Relaxed structures from a DFT study of Cl on C's site next to Ti on Si's site in SiC (P63mc)

They can include metastable forms and reference structures, such as a clean host or a free molecule. Learned potentials proposed many of the starting structures, and made any amorphous part.

A periodic cell (C199ClSi199Ti, charge +3), relaxed in HSE06:
400
Lattice="15.3638 0 0 -7.6819 13.3055 0 0 0 20.1123" pbc="T T T"
Si 0 0 -0.001
Si 3.07 -0.001 -0.001
Si 6.145 0.001 0.003
Si 9.219 0.001 0.003
Si 12.294 -0.001 -0.001
Si -1.535 2.661 0
Si 1.535 2.661 0
Si 4.609 2.66 0.003
Si 7.682 2.661 0.004
Si 10.755 2.66 0.003
Si -3.071 5.323 0.002
Si 0 5.323 0.001
Si 3.071 5.323 0.002
Si 6.147 5.323 0.003
Si 9.217 5.323 0.003
Si -4.609 7.985 0
Si -1.536 7.983 0.001
Si 1.536 7.983 0.001
Si 4.609 7.985 0
Si 7.682 7.987 -0.001
Si -6.146 10.645 -0.001
Si -3.074 10.644 0
Si 0 10.643 0.002
Si 3.074 10.644 0
Si 6.146 10.645 -0.001
C 0 0 1.883
C 3.071 -0.001 1.882
C 6.146 0.003 1.891
C 9.218 0.003 1.891
C 12.293 -0.001 1.882
C -1.536 2.662 1.883
C 1.536 2.662 1.883
C 4.612 2.66 1.891
C 7.682 2.661 1.892
C 10.752 2.66 1.891
C -3.072 5.323 1.885
C 0 5.323 1.885
C 3.072 5.323 1.885
C 6.148 5.321 1.891
C 9.216 5.321 1.891
C -4.608 7.984 1.883
C -1.536 7.983 1.885
C 1.536 7.983 1.885
C 4.609 7.984 1.883
C 7.682 7.985 1.882
C -6.146 10.645 1.883
C -3.073 10.644 1.883
C 0 10.644 1.885
C 3.073 10.644 1.883
C 6.146 10.645 1.883
Si 0 1.773 2.509
Si 3.069 1.772 2.506
Si 6.149 1.776 2.518
Si 9.216 1.776 2.518
Si 12.295 1.772 2.506
Si -1.535 4.436 2.511
Si 1.535 4.436 2.511
Si 4.606 4.437 2.509
Si 7.682 4.432 2.518
Si 10.758 4.437 2.509
Si -3.072 7.098 2.511
Si 0 7.097 2.512
Si 3.072 7.098 2.511
Si 6.146 7.101 2.506
Si 9.218 7.101 2.506
Si -4.61 9.758 2.509
Si -1.537 9.756 2.511
Si 1.537 9.756 2.511
Si 4.61 9.758 2.509
Si 7.682 9.76 2.509
Si -6.147 12.418 2.509
Si -3.077 12.416 2.506
Si 0 12.415 2.509
Si 3.077 12.416 2.506
Si 6.147 12.418 2.509
C 0 1.772 4.401
C 3.067 1.77 4.397
C 6.15 1.777 4.43
C 9.214 1.777 4.43
C 12.297 1.77 4.397
C -1.536 4.435 4.404
C 1.536 4.435 4.404
C 4.607 4.437 4.403
C 7.682 4.431 4.43
C 10.757 4.437 4.403
C -3.073 7.097 4.404
C 0 7.097 4.405
C 3.073 7.097 4.404
C 6.146 7.103 4.397
C 9.218 7.103 4.397
C -4.611 9.759 4.401
C -1.537 9.757 4.404
C 1.537 9.757 4.404
C 4.611 9.759 4.401
C 7.682 9.76 4.401
C -6.147 12.418 4.401
C -3.079 12.416 4.397
C 0 12.416 4.403
C 3.079 12.416 4.397
C 6.147 12.418 4.401
Si 0 -0.001 5.019
Si -1.532 2.661 5.017
Si 1.532 2.661 5.017
Si 4.592 2.661 5.004
Si 7.682 2.661 5.043
Si 10.772 2.661 5.004
Si -3.068 5.325 5.02
Si 0 5.323 5.022
Si 3.068 5.325 5.02
Si 6.138 5.337 5.004
Si 9.226 5.337 5.004
Si -4.607 7.988 5.017
Si -1.535 7.983 5.022
Si 1.536 7.983 5.022
Si 4.608 7.988 5.017
Si 7.682 7.99 5.016
Si -6.146 10.645 5.019
Si -3.076 10.641 5.017
Si 0 10.639 5.02
Si 3.076 10.641 5.017
Si 6.147 10.645 5.019
Si -4.615 13.303 5.016
Si -1.545 13.291 5.004
Si 1.545 13.291 5.004
Si 4.615 13.303 5.016
C -1.528 2.658 6.906
C 1.529 2.658 6.906
C 4.576 2.653 6.891
C 10.788 2.653 6.891
C -3.07 5.324 6.913
C 0 5.323 6.911
C 3.07 5.324 6.913
C 6.137 5.355 6.891
C 9.227 5.355 6.891
C -4.608 7.992 6.906
C -1.536 7.984 6.911
C 1.536 7.984 6.911
C 4.608 7.992 6.906
C 7.682 7.989 6.907
C -6.147 10.646 6.909
C -3.08 10.64 6.906
C 0 10.641 6.913
C 3.08 10.64 6.906
C 6.147 10.646 6.909
C -7.682 13.304 6.909
C -4.614 13.303 6.907
C -1.56 13.282 6.891
C 1.56 13.282 6.891
C 4.614 13.303 6.907
C 7.682 2.661 7.063
Si 7.682 0.745 7.493
Si 1.531 0.885 7.534
Si 4.595 0.879 7.527
Si 10.769 0.879 7.527
Si 13.833 0.885 7.534
Si 0 3.55 7.534
Si 3.044 3.552 7.535
Si 6.022 3.62 7.493
Si 9.342 3.62 7.493
Si 12.32 3.552 7.535
Si -1.532 6.212 7.538
Si 1.532 6.212 7.538
Si 4.592 6.233 7.535
Si 7.682 6.226 7.527
Si 10.772 6.233 7.535
Si -3.072 8.87 7.534
Si 0 8.865 7.538
Si 3.072 8.87 7.534
Si 6.145 8.876 7.534
Si 9.22 8.876 7.534
Si -4.613 11.528 7.534
Si -1.548 11.505 7.535
Si 1.548 11.505 7.535
Si 4.614 11.528 7.534
Si 7.682 11.532 7.536
Ti 7.682 2.661 9.22
C 7.682 0.712 9.39
C 1.533 0.886 9.431
C 4.603 0.884 9.426
C 10.761 0.884 9.426
C 13.831 0.886 9.431
C 3.04 3.549 9.431
C 12.323 3.549 9.431
C 0 3.552 9.428
C 5.994 3.636 9.39
C 9.37 3.636 9.39
C -1.533 6.211 9.433
C 1.534 6.211 9.433
C 4.593 6.237 9.431
C 7.682 6.216 9.426
C 10.771 6.237 9.431
C -3.07 8.869 9.428
C 0 8.867 9.433
C 3.07 8.869 9.428
C 6.145 8.874 9.431
C 9.22 8.874 9.431
C -4.612 11.529 9.431
C -1.552 11.503 9.431
C 1.552 11.503 9.431
C 4.612 11.529 9.431
C 7.682 11.532 9.432
Si -1.517 2.659 10.049
Si 1.517 2.659 10.049
Si 4.556 2.655 10.035
Si 10.808 2.654 10.035
Si 6.125 5.372 10.035
Si 9.239 5.372 10.035
Si -4.602 8.001 10.049
Si 4.602 8.001 10.049
Si 7.682 8 10.047
Si -3.084 10.629 10.049
Si 3.085 10.63 10.049
Si -4.623 13.298 10.047
Si -1.569 13.263 10.035
Si 1.569 13.263 10.035
Si 4.624 13.297 10.047
Si -3.064 5.328 10.05
Si 0 5.324 10.052
Si 3.064 5.328 10.05
Si -1.535 7.983 10.052
Si 1.535 7.983 10.052
Si 0 10.634 10.05
Si 6.149 10.647 10.052
Si 9.215 10.647 10.052
Si 7.682 13.302 10.052
Cl 7.682 2.661 11.761
C 0 0.001 11.94
C -1.522 2.666 11.938
C 1.523 2.666 11.938
C 4.578 2.666 11.934
C 10.786 2.666 11.934
C -3.073 5.322 11.94
C 0 5.324 11.939
C 3.073 5.322 11.94
C 6.126 5.347 11.934
C 9.238 5.347 11.934
C -4.598 7.993 11.938
C -1.535 7.983 11.939
C 1.535 7.983 11.939
C 4.599 7.993 11.938
C 7.682 7.989 11.94
C -6.145 10.644 11.94
C -3.076 10.63 11.938
C 0 10.645 11.94
C 3.076 10.63 11.938
C 6.145 10.644 11.94
C -4.614 13.303 11.94
C -1.548 13.276 11.934
C 1.548 13.276 11.934
C 4.614 13.303 11.94
Si 0 1.771 12.577
Si 3.018 1.766 12.578
Si 12.346 1.766 12.578
Si -1.53 4.439 12.574
Si 1.53 4.439 12.574
Si 4.59 4.447 12.591
Si 10.774 4.447 12.591
Si -3.066 7.1 12.574
Si 0 7.097 12.572
Si 3.066 7.1 12.574
Si 6.125 7.148 12.578
Si 9.239 7.148 12.578
Si -1.536 9.75 12.574
Si 1.536 9.75 12.574
Si -4.612 9.76 12.577
Si 4.613 9.76 12.577
Si 7.682 9.768 12.574
Si -6.154 12.414 12.574
Si -3.107 12.375 12.578
Si 0 12.396 12.591
Si 3.108 12.375 12.578
Si 6.155 12.414 12.574
Si 5.854 1.606 12.671
Si 9.51 1.606 12.671
Si 7.682 4.772 12.671
C 0 1.773 14.464
C 3.068 1.774 14.464
C 6.132 1.767 14.466
C 9.231 1.767 14.466
C 12.296 1.774 14.463
C -1.536 4.435 14.463
C 1.536 4.435 14.463
C 4.608 4.436 14.47
C 10.756 4.436 14.47
C 7.682 4.451 14.466
C -3.072 7.097 14.463
C 0 7.097 14.462
C 3.073 7.097 14.463
C 6.144 7.101 14.464
C 9.22 7.101 14.463
C -4.61 9.758 14.464
C -1.537 9.757 14.463
C 1.537 9.757 14.463
C 4.61 9.758 14.464
C 7.682 9.759 14.462
C -6.147 12.418 14.462
C -3.076 12.415 14.464
C 0 12.417 14.47
C 3.076 12.415 14.464
C 6.147 12.418 14.462
Si 0 -0.001 15.09
Si -1.528 2.665 15.094
Si 1.528 2.665 15.094
Si 4.581 2.673 15.111
Si 7.682 2.661 15.076
Si 10.783 2.673 15.111
Si -3.061 5.329 15.094
Si 0 5.325 15.089
Si 3.061 5.329 15.094
Si 6.121 5.341 15.111
Si 9.243 5.341 15.111
Si -4.602 7.989 15.094
Si -1.534 7.982 15.089
Si 1.534 7.982 15.089
Si 4.602 7.989 15.094
Si 7.682 7.993 15.094
Si -6.146 10.645 15.09
Si -3.074 10.636 15.094
Si 0 10.631 15.094
Si 3.074 10.636 15.094
Si 6.146 10.645 15.09
Si -4.617 13.301 15.094
Si -1.54 13.276 15.111
Si 1.54 13.276 15.111
Si 4.617 13.301 15.094
C 7.682 2.661 16.948
C 0 0 16.97
C 3.072 0 16.972
C 6.144 0 16.977
C 9.22 0 16.977
C 12.292 0 16.972
C -1.536 2.662 16.972
C 1.536 2.662 16.972
C 4.608 2.661 16.977
C 10.756 2.661 16.977
C -3.072 5.323 16.973
C 0 5.323 16.97
C 3.073 5.323 16.973
C 6.146 5.324 16.977
C 9.218 5.324 16.977
C -4.609 7.984 16.972
C -1.536 7.983 16.97
C 1.536 7.983 16.97
C 4.609 7.984 16.972
C 7.682 7.984 16.972
C -6.146 10.645 16.97
C -3.072 10.644 16.972
C 0 10.644 16.973
C 3.073 10.644 16.972
C 6.146 10.645 16.97
Si 1.534 0.887 17.603
Si 4.604 0.884 17.609
Si 7.682 0.885 17.604
Si 10.76 0.884 17.609
Si 13.83 0.887 17.603
Si 6.144 3.549 17.604
Si 9.22 3.549 17.604
Si 0 3.551 17.604
Si 3.067 3.551 17.609
Si 12.297 3.551 17.609
Si -1.534 6.211 17.604
Si 1.534 6.211 17.604
Si 4.604 6.213 17.609
Si 7.682 6.216 17.609
Si 10.76 6.213 17.609
Si -3.071 8.87 17.604
Si 0 8.868 17.604
Si 3.071 8.87 17.604
Si 6.145 8.873 17.603
Si 9.219 8.873 17.603
Si -4.61 11.53 17.603
Si -1.537 11.525 17.609
Si 1.537 11.525 17.609
Si 4.611 11.53 17.603
Si 7.682 11.532 17.602
C 1.536 0.888 19.49
C 4.609 0.887 19.493
C 7.682 0.89 19.49
C 10.755 0.887 19.493
C 13.828 0.888 19.49
C 0 3.549 19.491
C 3.074 3.548 19.494
C 6.148 3.547 19.49
C 9.216 3.547 19.49
C 12.29 3.548 19.494
C -1.536 6.21 19.491
C 1.536 6.21 19.491
C 4.61 6.209 19.494
C 7.682 6.21 19.493
C 10.754 6.209 19.494
C -3.072 8.87 19.491
C 0 8.871 19.491
C 3.072 8.87 19.491
C 6.145 8.871 19.49
C 9.219 8.871 19.49
C -4.609 11.531 19.49
C -1.536 11.533 19.494
C 1.536 11.533 19.494
C 4.609 11.531 19.49
C 7.682 11.532 19.489

A periodic cell (C199ClSi199Ti, charge +2, net moment 1 μB), relaxed in HSE06:
400
Lattice="15.3638 0 0 -7.6819 13.3055 0 0 0 20.1123" pbc="T T T"
Si 0 0 0
Si 3.071 -0.001 0
Si 6.145 0.001 0.004
Si 9.219 0.001 0.004
Si 12.294 -0.001 0
Si -1.535 2.661 0.001
Si 1.535 2.661 0.001
Si 4.61 2.661 0.004
Si 7.682 2.662 0.005
Si 10.754 2.66 0.004
Si -3.071 5.323 0.003
Si 0 5.323 0.002
Si 3.071 5.324 0.003
Si 6.147 5.323 0.004
Si 9.217 5.323 0.004
Si -4.608 7.985 0.001
Si -1.536 7.984 0.002
Si 1.536 7.984 0.002
Si 4.609 7.985 0.001
Si 7.682 7.986 0
Si -6.146 10.645 0
Si -3.073 10.644 0.001
Si 0 10.643 0.003
Si 3.074 10.644 0.001
Si 6.146 10.645 0
C 0 0 1.883
C 3.072 0 1.881
C 6.146 0.003 1.889
C 9.218 0.003 1.889
C 12.293 -0.001 1.88
C -1.535 2.662 1.883
C 1.536 2.662 1.883
C 4.612 2.661 1.889
C 7.682 2.662 1.889
C 10.752 2.66 1.889
C -3.072 5.323 1.885
C 0 5.323 1.886
C 3.072 5.323 1.885
C 6.148 5.321 1.889
C 9.216 5.321 1.889
C -4.608 7.984 1.883
C -1.536 7.984 1.886
C 1.536 7.984 1.886
C 4.609 7.984 1.883
C 7.682 7.985 1.881
C -6.145 10.645 1.883
C -3.072 10.644 1.883
C 0 10.644 1.885
C 3.073 10.644 1.883
C 6.146 10.645 1.883
Si 0 1.773 2.51
Si 3.07 1.772 2.508
Si 6.15 1.777 2.522
Si 9.215 1.777 2.522
Si 12.294 1.772 2.508
Si -1.536 4.436 2.513
Si 1.536 4.436 2.513
Si 4.607 4.437 2.512
Si 7.682 4.431 2.522
Si 10.757 4.437 2.513
Si -3.072 7.097 2.513
Si 0 7.097 2.514
Si 3.072 7.097 2.513
Si 6.146 7.1 2.508
Si 9.218 7.1 2.509
Si -4.61 9.758 2.511
Si -1.536 9.757 2.513
Si 1.537 9.757 2.513
Si 4.61 9.758 2.51
Si 7.682 9.759 2.511
Si -6.146 12.418 2.511
Si -3.075 12.417 2.509
Si 0 12.417 2.513
Si 3.077 12.417 2.507
Si 6.147 12.418 2.51
C 0 1.773 4.401
C 3.068 1.771 4.396
C 6.151 1.778 4.425
C 9.214 1.777 4.425
C 12.297 1.77 4.395
C -1.536 4.435 4.405
C 1.536 4.435 4.405
C 4.607 4.437 4.402
C 7.681 4.429 4.425
C 10.757 4.436 4.402
C -3.073 7.097 4.405
C 0 7.097 4.405
C 3.073 7.097 4.405
C 6.146 7.103 4.396
C 9.218 7.102 4.397
C -4.61 9.758 4.401
C -1.536 9.758 4.405
C 1.537 9.758 4.405
C 4.611 9.759 4.401
C 7.683 9.759 4.402
C -6.146 12.418 4.402
C -3.077 12.417 4.397
C 0 12.417 4.402
C 3.08 12.416 4.395
C 6.148 12.417 4.401
Si 0.001 -0.001 5.021
Si -1.533 2.66 5.019
Si 1.533 2.66 5.019
Si 4.596 2.66 5.008
Si 10.768 2.659 5.01
Si -3.071 5.323 5.024
Si 0 5.323 5.024
Si 3.07 5.324 5.023
Si 6.141 5.335 5.009
Si 9.223 5.333 5.012
Si -4.608 7.986 5.02
Si -1.536 7.984 5.024
Si 1.536 7.984 5.024
Si 4.609 7.987 5.019
Si 7.683 7.988 5.019
Si -6.146 10.645 5.021
Si -3.075 10.643 5.02
Si 0 10.643 5.024
Si 3.076 10.643 5.019
Si 6.147 10.645 5.021
Si -4.612 13.303 5.019
Si -1.543 13.297 5.012
Si 1.546 13.295 5.01
Si 4.614 13.303 5.018
Si 7.683 2.661 5.069
C 3.069 -0.001 6.908
C -1.529 2.658 6.906
C 1.529 2.658 6.906
C 4.579 2.655 6.889
C 10.785 2.653 6.886
C -3.071 5.323 6.914
C 0 5.323 6.912
C 3.07 5.324 6.914
C 9.225 5.349 6.891
C 6.136 5.352 6.889
C -4.608 7.99 6.907
C -1.536 7.984 6.912
C 1.536 7.984 6.912
C 4.608 7.992 6.906
C 7.682 7.988 6.908
C -6.146 10.645 6.909
C -3.078 10.641 6.907
C 0.001 10.643 6.914
C 3.08 10.64 6.906
C 6.148 10.645 6.909
C -7.681 13.304 6.909
C -1.556 13.287 6.891
C 1.559 13.284 6.886
C 4.615 13.303 6.907
C 7.689 2.658 7.035
Si 7.685 0.775 7.518
Si 1.533 0.886 7.535
Si 4.604 0.883 7.527
Si 10.763 0.883 7.525
Si 13.832 0.886 7.534
Si -0.001 3.548 7.534
Si 3.05 3.55 7.536
Si 12.31 3.548 7.536
Si 6.048 3.605 7.499
Si 9.317 3.602 7.518
Si -1.534 6.211 7.539
Si 1.533 6.212 7.539
Si 4.597 6.229 7.536
Si 7.684 6.217 7.527
Si 10.765 6.225 7.537
Si -3.073 8.871 7.535
Si 0 8.868 7.539
Si 3.073 8.872 7.534
Si 6.146 8.874 7.535
Si 9.22 8.874 7.535
Si -4.611 11.529 7.535
Si -1.545 11.515 7.537
Si 1.547 11.516 7.536
Si 4.613 11.529 7.534
Si 7.683 11.532 7.536
C 7.692 0.662 9.367
C 1.534 0.886 9.432
C 4.609 0.885 9.427
C 10.761 0.884 9.427
C 13.833 0.885 9.431
Ti 7.63 2.689 9.366
C 3.026 3.548 9.433
C 12.335 3.547 9.432
C -0.001 3.551 9.429
C 5.933 3.672 9.378
C 9.418 3.653 9.367
C -1.533 6.212 9.433
C 1.532 6.212 9.433
C 7.684 6.211 9.427
C 10.775 6.246 9.433
C 4.587 6.25 9.433
C -3.07 8.869 9.429
C 0 8.867 9.433
C 3.07 8.87 9.429
C 6.146 8.874 9.432
C 9.22 8.874 9.432
C -4.611 11.529 9.431
C -1.557 11.496 9.433
C 1.56 11.495 9.432
C 4.614 11.528 9.431
C 7.683 11.531 9.432
Si -1.517 2.659 10.047
Si 1.514 2.659 10.048
Si 4.551 2.662 10.03
Si 10.802 2.666 10.025
Si -3.066 5.326 10.046
Si -0.001 5.324 10.05
Si 3.064 5.328 10.047
Si 6.116 5.374 10.03
Si 9.249 5.351 10.025
Si -4.6 8 10.047
Si -1.535 7.983 10.05
Si 1.535 7.984 10.05
Si 4.6 8.005 10.048
Si 7.684 7.992 10.044
Si -6.148 10.646 10.05
Si -3.083 10.629 10.047
Si 0.001 10.637 10.046
Si 3.085 10.629 10.047
Si -4.616 13.3 10.044
Si -1.545 13.265 10.025
Si 1.557 13.262 10.025
Si 4.619 13.301 10.044
Si 6.15 10.646 10.05
Si -7.681 13.302 10.05
Cl 7.669 2.669 11.787
C 0.001 0 11.941
C -1.521 2.665 11.939
C 1.521 2.665 11.939
C 4.574 2.667 11.936
C 10.789 2.665 11.936
C -3.073 5.322 11.94
C 0 5.325 11.939
C 3.072 5.323 11.94
C 9.239 5.347 11.934
C 6.124 5.351 11.936
C -4.598 7.994 11.938
C -1.535 7.983 11.939
C 1.535 7.983 11.939
C 4.598 7.996 11.939
C 7.682 7.989 11.94
C -6.145 10.644 11.94
C -3.076 10.63 11.938
C 0.001 10.646 11.94
C 3.078 10.63 11.939
C 6.146 10.644 11.941
C -4.613 13.303 11.94
C -1.547 13.276 11.934
C 1.551 13.275 11.936
C 4.615 13.302 11.94
Si 0 1.77 12.576
Si 3.019 1.767 12.576
Si 12.345 1.766 12.575
Si -1.531 4.439 12.572
Si 1.53 4.439 12.572
Si 4.59 4.447 12.589
Si 10.772 4.444 12.588
Si -3.067 7.099 12.571
Si 0 7.097 12.57
Si 3.066 7.101 12.572
Si 6.125 7.148 12.576
Si 9.239 7.145 12.574
Si -4.612 9.759 12.575
Si -1.536 9.751 12.571
Si 1.536 9.752 12.572
Si 4.613 9.76 12.576
Si 7.683 9.767 12.572
Si -6.153 12.414 12.572
Si -3.104 12.377 12.574
Si 0.001 12.399 12.588
Si 3.107 12.377 12.576
Si 6.154 12.414 12.572
Si 5.853 1.606 12.669
Si 9.516 1.603 12.669
Si 7.682 4.774 12.669
C 0 1.773 14.465
C 3.067 1.773 14.464
C 6.13 1.767 14.468
C 9.231 1.767 14.466
C 12.297 1.773 14.465
C -1.536 4.435 14.463
C 1.535 4.435 14.463
C 4.607 4.437 14.471
C 10.756 4.437 14.471
C 7.681 4.453 14.468
C -3.072 7.097 14.462
C 0 7.097 14.461
C 3.072 7.098 14.463
C 6.143 7.103 14.464
C 9.22 7.102 14.463
C -4.61 9.758 14.464
C -1.537 9.757 14.462
C 1.537 9.758 14.463
C 4.611 9.759 14.465
C 7.682 9.759 14.462
C -6.146 12.418 14.462
C -3.076 12.415 14.463
C 0 12.417 14.471
C 3.077 12.415 14.465
C 6.147 12.418 14.462
Si 0 -0.001 15.089
Si -1.529 2.665 15.093
Si 1.528 2.665 15.093
Si 4.581 2.673 15.111
Si 7.681 2.662 15.074
Si 10.782 2.673 15.109
Si -3.062 5.329 15.092
Si 0 5.325 15.088
Si 3.061 5.329 15.093
Si 6.121 5.341 15.111
Si 9.242 5.341 15.11
Si -4.602 7.989 15.092
Si -1.534 7.983 15.088
Si 1.534 7.983 15.088
Si 4.602 7.989 15.093
Si 7.682 7.993 15.093
Si -6.146 10.645 15.089
Si -3.074 10.637 15.092
Si 0 10.632 15.092
Si 3.074 10.637 15.093
Si 6.147 10.645 15.09
Si -4.617 13.301 15.093
Si -1.54 13.277 15.11
Si 1.54 13.276 15.109
Si 4.617 13.301 15.093
C 7.682 2.662 16.948
C 0 0 16.97
C 3.072 0 16.972
C 6.144 0 16.977
C 9.22 0 16.977
C 12.292 0 16.972
C -1.536 2.662 16.972
C 1.536 2.662 16.973
C 4.607 2.661 16.978
C 10.756 2.661 16.977
C -3.072 5.323 16.973
C 0 5.323 16.97
C 3.072 5.323 16.973
C 6.145 5.325 16.978
C 9.218 5.324 16.977
C -4.609 7.984 16.972
C -1.536 7.984 16.97
C 1.536 7.984 16.97
C 4.609 7.984 16.973
C 7.682 7.985 16.972
C -6.146 10.645 16.97
C -3.072 10.644 16.972
C 0 10.644 16.973
C 3.073 10.644 16.972
C 6.146 10.645 16.97
Si 1.534 0.887 17.603
Si 4.604 0.885 17.609
Si 7.682 0.886 17.604
Si 10.76 0.884 17.608
Si 13.83 0.887 17.603
Si 6.144 3.55 17.604
Si 9.22 3.55 17.604
Si 0 3.551 17.604
Si 3.067 3.552 17.609
Si 12.297 3.551 17.608
Si -1.534 6.211 17.604
Si 1.534 6.211 17.604
Si 4.604 6.213 17.609
Si 7.682 6.216 17.609
Si 10.76 6.213 17.609
Si -3.071 8.87 17.604
Si 0 8.868 17.604
Si 3.071 8.87 17.604
Si 6.145 8.873 17.603
Si 9.22 8.873 17.603
Si -4.61 11.53 17.603
Si -1.537 11.526 17.609
Si 1.537 11.526 17.608
Si 4.611 11.53 17.603
Si 7.682 11.532 17.603
C 1.536 0.888 19.49
C 4.609 0.887 19.493
C 7.682 0.89 19.489
C 10.755 0.887 19.492
C 13.828 0.888 19.49
C 0 3.55 19.491
C 3.074 3.549 19.494
C 6.148 3.547 19.489
C 9.216 3.547 19.489
C 12.29 3.548 19.494
C -1.536 6.21 19.491
C 1.536 6.21 19.491
C 4.61 6.209 19.494
C 7.682 6.21 19.493
C 10.754 6.209 19.494
C -3.072 8.87 19.491
C 0 8.871 19.491
C 3.072 8.87 19.491
C 6.145 8.871 19.49
C 9.219 8.871 19.49
C -4.609 11.531 19.49
C -1.536 11.533 19.494
C 1.536 11.533 19.494
C 4.609 11.531 19.49
C 7.682 11.532 19.49
